First-principles data

crystal & symmetry & case & method & result \\
\hline
W5Mo2C7 & Cm, monoclinic & uniaxial [001] strain of +3.6%, laterally clamped & GGA-PBE & mean density of states in a window of roughly ±0.4 eV centred on EF 0.185 states/eV per atom; strain-induced change in total energy 28.89 meV per atom; uniaxial stress (+ tensile, − compressive) 23.41 GPa \\
YLuRu6C4 & P6/mmm, hexagonal & (0001)-plane biaxial strain: +2.25%, cell clamped out of plane & GGA-PBE & mean density of states in a window of roughly ±0.4 eV centred on EF 0.488 states/eV per atom \\
NbTiSi4 & C2/m, monoclinic & - & r²SCAN & mean density of states in a window of roughly ±0.4 eV centred on EF 0.371 states/eV per atom \\
Cu6Sn5 & C2/c & +3% biaxial strain in the (001) plane, other dimensions held & LDA & mean density of states in a window of roughly ±0.4 eV centred on EF 0.338 states/eV per atom; strain-induced change in total energy 21.70 meV per atom; average of the two in-plane principal stresses (tension taken as positive) 6.325 GPa \\
Mn5Pd & P-3m1, trigonal & - & GGA-PBEsol & mean density of states in a window of roughly ±0.4 eV centred on EF 1.350 states/eV per atom \\
SnZrNb2S8 & P3m1, trigonal & (0001)-plane biaxial strain: +1.6%, cell clamped out of plane & r2SCAN+D3(BJ)+SOC & mean density of states in a window of roughly ±0.4 eV centred on EF 0.356 states/eV per atom \\
BiNbC2 & P3m1 & - & LDA & mean density of states in a window of roughly ±0.4 eV centred on EF 0.361 states/eV per atom \\
PdCu5Sn6 & P-3m1, trigonal & - & rSCAN & mean density of states in a window of roughly ±0.4 eV centred on EF 0.319 states/eV per atom \\